WVN3 in P3m1, trigonal; r²SCAN; crystal density 10.06 g/cm3; decomposition energy ΔE_d (compound minus competing phases) 140 meV/atom; atomization energy per atom 6.09 eV per atom; electronic density of states at the Fermi level N(E_F) 0.05 per eV per atom
Au4Cu2La in P63/mcm, hexagonal; r²SCAN; crystal density 13.56 g/cm3; decomposition energy ΔE_d (compound minus competing phases) 11 meV/atom; atomization energy per atom 4.10 eV per atom; electronic density of states at the Fermi level N(E_F) 0.39 per eV per atom
Ir2CuO5 in P2/m, monoclinic, treated as non-magnetic; r²SCAN; crystal density 9.99 g/cm3; atomization energy per atom 4.89 eV per atom; electronic density of states at the Fermi level N(E_F) 0.514 per eV per atom
BaYGe2 in Cmcm; r²SCAN; crystal density 5.46 g/cm3; decomposition energy ΔE_d (compound minus competing phases) 52 meV/atom; atomization energy per atom 4.27 eV per atom; electronic density of states at the Fermi level N(E_F) 0.42 per eV per atom
ZrSi3 in Pmma, orthorhombic; r²SCAN; crystal density 4.15 g/cm3; decomposition energy ΔE_d (compound minus competing phases) 31 meV/atom; atomization energy per atom 5.39 eV per atom; electronic density of states at the Fermi level N(E_F) 0.18 per eV per atom
Ba6Ca3SiSb2N2 in P-3m1; r2SCAN+rVV10; crystal density 4.84 g/cm3; decomposition energy ΔE_d (compound minus competing phases) 111 meV/atom; atomization energy per atom 3.73 eV per atom; electronic density of states at the Fermi level N(E_F) 0.33 per eV per atom
FeSi2P4 in Cm, monoclinic; r2SCAN+rVV10; crystal density 3.68 g/cm3; atomization energy per atom 4.37 eV per atom
WZnSiN4 in P4122, tetragonal; r²SCAN; crystal density 7.76 g/cm3; decomposition energy ΔE_d (compound minus competing phases) 343 meV/atom; atomization energy per atom 5.16 eV per atom
ScMoB2O6 in C2/c, monoclinic; BEEF-vdW; crystal density 4.15 g/cm3; decomposition energy ΔE_d (compound minus competing phases) 66 meV/atom
AgYS2 in R-3m, rhombohedral; r²SCAN; crystal density 5.05 g/cm3; decomposition energy ΔE_d (compound minus competing phases) 38 meV/atom
SnZnAg2S3 in P1, triclinic; r2SCAN+rVV10; crystal density 5.61 g/cm3; decomposition energy ΔE_d (compound minus competing phases) 56 meV/atom; atomization energy per atom 3.41 eV per atom
Bi3Fe2SbO10 in P21; r2SCAN+U+rVV10; crystal density 8.37 g/cm3
ZnSnWSe5 in P1; r2SCAN+rVV10; crystal density 6.68 g/cm3; decomposition energy ΔE_d (compound minus competing phases) 36 meV/atom; atomization energy per atom 3.95 eV per atom; electronic density of states at the Fermi level N(E_F) 0.10 per eV per atom
InBS3 in P21/c; r2SCAN+rVV10; crystal density 3.47 g/cm3; decomposition energy ΔE_d (compound minus competing phases) 66 meV/atom; atomization energy per atom 4.20 eV per atom
WMgN2 in P21/m, monoclinic; r²SCAN; crystal density 9.82 g/cm3; decomposition energy ΔE_d (compound minus competing phases) 240 meV/atom; atomization energy per atom 5.65 eV per atom; electronic density of states at the Fermi level N(E_F) 0.23 per eV per atom
Ta2SbO7 in Pna21; r2SCAN+rVV10; crystal density 8.12 g/cm3; decomposition energy ΔE_d (compound minus competing phases) 12 meV/atom; atomization energy per atom 6.59 eV per atom
SnIn2O5 in P-1, triclinic; r2SCAN+rVV10; crystal density 7.23 g/cm3; decomposition energy ΔE_d (compound minus competing phases) 47 meV/atom; atomization energy per atom 4.75 eV per atom
Co2FeB in Cmcm, orthorhombic; r²SCAN; crystal density 8.07 g/cm3; decomposition energy ΔE_d (compound minus competing phases) 63 meV/atom; atomization energy per atom 5.27 eV per atom; electronic density of states at the Fermi level N(E_F) 0.63 per eV per atom
Nb6KTe8 in P-3, trigonal; r2SCAN+rVV10; crystal density 7.23 g/cm3; decomposition energy ΔE_d (compound minus competing phases) 2 meV/atom; atomization energy per atom 4.74 eV per atom; electronic density of states at the Fermi level N(E_F) 0.22 per eV per atom
Li2AuBi in Pnma; r2SCAN+D4; crystal density 9.19 g/cm3; decomposition energy ΔE_d (compound minus competing phases) -10 meV/atom; electronic density of states at the Fermi level N(E_F) 0.07 per eV per atom
Zr3O7 in P21/c, monoclinic; r2SCAN+rVV10; crystal density 5.35 g/cm3; decomposition energy ΔE_d (compound minus competing phases) 67 meV/atom; atomization energy per atom 7.15 eV per atom
Fe2Se3 in P-3m1; r²SCAN; crystal density 5.51 g/cm3; atomization energy per atom 3.69 eV per atom; electronic density of states at the Fermi level N(E_F) 0.40 per eV per atom
Zn2Ru2O5 in P1; r²SCAN; crystal density 6.72 g/cm3; decomposition energy ΔE_d (compound minus competing phases) 90 meV/atom; atomization energy per atom 4.54 eV per atom; electronic density of states at the Fermi level N(E_F) 0.25 per eV per atom
Sc2MgNa2Te5 in P3m1, trigonal; r2SCAN+rVV10; crystal density 4.51 g/cm3; decomposition energy ΔE_d (compound minus competing phases) 16 meV/atom; atomization energy per atom 3.82 eV per atom
ZnBeCo2 in P-6m2, hexagonal; r²SCAN; crystal density 7.44 g/cm3; decomposition energy ΔE_d (compound minus competing phases) 141 meV/atom; atomization energy per atom 3.66 eV per atom; electronic density of states at the Fermi level N(E_F) 0.70 per eV per atom
IrSbTe4 in P-3m1, trigonal; r2SCAN+rVV10; crystal density 8.24 g/cm3; decomposition energy ΔE_d (compound minus competing phases) 145 meV/atom; atomization energy per atom 3.50 eV per atom; electronic density of states at the Fermi level N(E_F) 0.48 per eV per atom
Be7Si2O11 in P21, monoclinic; r²SCAN; crystal density 3.03 g/cm3; decomposition energy ΔE_d (compound minus competing phases) 69 meV/atom; atomization energy per atom 6.27 eV per atom
W2In4CON6 in P31, trigonal; r²SCAN; crystal density 6.67 g/cm3; atomization energy per atom 4.87 eV per atom
cuprite (Cu2O); r2SCAN+U+rVV10; crystal density 6.20 g/cm3; decomposition energy ΔE_d (compound minus competing phases) -19 meV/atom; vs lab value: density 6 g/cm³ (293 to 298 K)
CuFe3MgAs4 in P-43m, cubic; r²SCAN; crystal density 4.94 g/cm3; decomposition energy ΔE_d (compound minus competing phases) 195 meV/atom; atomization energy per atom 3.48 eV per atom
Cu2Cd3O5 in Immm; r2SCAN+U; crystal density 7.65 g/cm3; decomposition energy ΔE_d (compound minus competing phases) 113 meV/atom
Ni2La5As in C2/m, monoclinic, treated as non-magnetic; r²SCAN; crystal density 6.34 g/cm3; atomization energy per atom 4.57 eV per atom; electronic density of states at the Fermi level N(E_F) 0.838 per eV per atom